Calculated properties

Compound & Symmetry & System & Method & Remark & Result \\
\hline
Si(110)–SiO2 interface & - & O vacancy (charge 0; 0.9 Å into the amorphous SiO2 from the interface; nearest its centre are Si at 1.4 Å, Si at 1.4 Å and O at 2.4 Å) in a stack & PBEsol on HSE06 geometries & atoms' shifts narrowly missed their lab check; one small model of the interface & defect-induced Si 2p XPS binding energy shift in the initial-state approximation for the one atom of the lower-valued of 2 types located 1.4 Å from the center of the defect -0.24 eV; defect-induced ΔEB(Si 2p) (initial state, one atom 1.4 Å from the defect center, higher of 2 distinct values there) 0.21 eV; defect-induced O 1s core-level binding-energy shift without final-state effects, for an individual atom 2.4 Å from the defect centre 0.13 eV; defect-induced O 1s core-level binding-energy shift without final-state effects, for an individual atom 2.5 Å from the defect centre 0.13 eV; defect-induced O 1s core-level binding-energy shift without final-state effects, for an individual atom 2.6 Å from the defect centre 0.07 eV; defect-induced Si 2p core-level binding-energy shift without final-state effects, for an individual atom 3.2 Å from the defect centre 0.19 eV \\
fluorinated bixbyite Y2O3(111), with 3.1 bridging F per nm² & - & C atom (in CHO2; bonded to H and 2 O) of reacted HCOOH (split into CHO2 (on Y) and H (on O)), coverage 0.52 per nm² & PBEsol ΔSCF on r2SCAN+rVV10 geometries & its lab check passed, but had no case like this; other products may be lower; less sure, as electrons probably drifted into a level that the hole pulls down & BE(C 1s) relative to E_vac of the surface prior to adsorption (single-line experimental calibration) 293.31 eV \\
the reaction Ru(CO)4* → Ru(CO)3* + CO* on Ru/Si-terminated CsCl-type RuSi(110) precovered with 4.1 I per nm² & - & 0.97 nm² cell & rev-vdW-DF2 & this method missed its lab check on clean surfaces' barriers; the saddle has no imaginary mode on a rigid slab; the saddle is mainly another motion than the bond's breaking; the clean surface's value is doubtful & transition-state energy relative to that on the clean surface, both referenced to the gas phase 1.11 eV \\
wurtzite ZnO alloyed with Cd at 8.33% of the cation sites & - & film orientation (0001), biaxial strain -2%, one Zn44Cd4O48 SQS, switching path: uniform, via layered hexagonal & r2SCAN+rVV10 & - & mean anion displacement between the two polarization states, relative to the cations 1.397 Å; effective anion charge averaged over the switching path -1.95 e \\
OH-terminated α-cristobalite SiO2(101) with 4.9 single Si-OH groups per nm² & - & band of the torsion of SH bonded to Mo (one mode per cell) at the reacting site after the step O-MoCl4* + H2S → O-MoCl3(SH)* + HCl (earlier: MoCl5 binds at O-H and loses Cl as HCl), cell covering 1.6 square nanometres & r2SCAN+rVV10 & such values missed their lab check in r2SCAN+rVV10; the product may have lower forms & vibrational frequency in the harmonic approximation 436 1/cm; harmonic frequency with H replaced by D 314 1/cm \\
Ga–N bond cleavage by aqueous H3PO4 in [Ga(OH)3–NH2]⁻ (a cluster model of GaN in alkaline solution) & - & 1 M etchant, 3 more waters treated explicitly, bond from the metal to the incoming group forms first & PBE0-D3(BJ)/SMD//B3LYP-D4 & this method missed its lab check; the metal has fewer neighbors than in many solids, so may react far more easily than its film; the metal may hold too few waters; ωB97M-V's barriers on metals are below measured ones & ΔG‡(25 °C, largest rise from reactants or any earlier minimum) 34.9 kJ/mol; log10(k_Eyring/s⁻¹) per bond at 25 °C with 1 mol/L etchant 6.7 \\
Ge(110):H (1 H per top Ge) & - & etch step Br2(g) → Br (on a further Ge and a further Ge) + Br (on a further H), with the surface's Ge-Ge and Ge-H parted, which frees HBr (the first reaction of Br2 near the Ge-Ge back bond of (*Ge)(*GeH)2GeH), computational cell spanning 1.36 nm² in the surface plane & transition-state theory on r2SCAN+rVV10 & this method missed its lab check on barriers; another bond may react more easily & decadic logarithm of the barrier-crossing frequency per vacant site in s⁻¹ from the gas at 1 Torr and 25 °C -4.7; decadic logarithm of the barrier-crossing frequency per vacant site in s⁻¹ from the gas at 1 Torr and 250 °C -2.0; decadic logarithm of the barrier-crossing frequency per vacant site in s⁻¹ from the gas at 1 Torr and 600 °C -0.4; log₁₀[k(25 °C)/s⁻¹] for reaction from the adsorbed complex 0.2; log₁₀[k(250 °C)/s⁻¹] for reaction from the adsorbed complex 5.3; log₁₀[k(600 °C)/s⁻¹] for reaction from the adsorbed complex 7.9 \\
second transition state in the aqueous cleavage of the Mo-N bond of MoO2(OH)-NHMoO2OH (a cluster model of the oxidised surface of a nitride of Mo) by HF2⁻ & - & 3 further explicit waters, etchant at 1 mol/L, a path on which the metal first binds the new group; at this point: Mo-N breaks & ωB97M-V/SMD//B3LYP-D4 & - & IAO partial charge of the central Mo 1.94 e; net atomic charge of the leaving N from IAO population analysis -0.93 e \\
rutile TiO2 & - & tantalum atom occupying a titanium lattice site (TaTi), charge 0, spin 1/2, about C2v symmetry, nucleus: Ti with 6 O at 1.92 to 2.00 Å, 3.56 Å from the atom with the most spin, mean of 2 alike & hybrid DFT (HSE06) & not checked against measurements; the defect's images may have set the spin's place & ⁴⁷Ti quadrupolar coupling constant -14.5 MHz; asymmetry parameter η 0.33 \\
dissociation of adsorbed Ir(CH2CHCH2)3 into adsorbed Ir(CH2CHCH2)2(CH2CCH2) and H on NH-precovered Ir(111) (5.6 NH per nm²) & - & 1.61 nm² of surface per periodic cell & rev-vdW-DF2 & this method missed its lab check on clean surfaces' barriers; the layer has a lower arrangement that the search missed; the search may have missed a lower arrangement of the layer; any barrier to entering the layer is left out & ETS − E(gas-phase reactant) 0.10 eV \\
gaseous GaCl3(AsH3) & - & name: (arsine)trichlorogallium & G0W0@ωB97X-D3(BJ)//ωB97X-D3(BJ) & not checked against measurements & ionisation energy of occupied level 8, counted from the highest, degenerate levels grouped 24.2 eV; ionisation energy of occupied level 9, counted from the highest, degenerate levels grouped 25.0 eV; ionisation energy of occupied level 10, counted from the highest, degenerate levels grouped 27.3 eV; ionisation energy of occupied level 11, counted from the highest, degenerate levels grouped 27.4 eV \\
HfO2 & Pca21 & Ti on Hf's site next to interstitial H, charge +2, spin 1/2, about C1 symmetry, nucleus: Ti with 7 O at 1.89 to 2.43 Å and 1 H at 2.33 Å, part of the defect, 2.07 Å from the atom with the most spin & PBEsol on HSE06 geometries & transition-metal guests' couplings missed their lab check; the electron may be partly the host's own; the orbital term is left out, and may be large & ⁴⁷Ti anisotropic hyperfine coupling b (A∥ = a + 2b) 0.17 MHz \\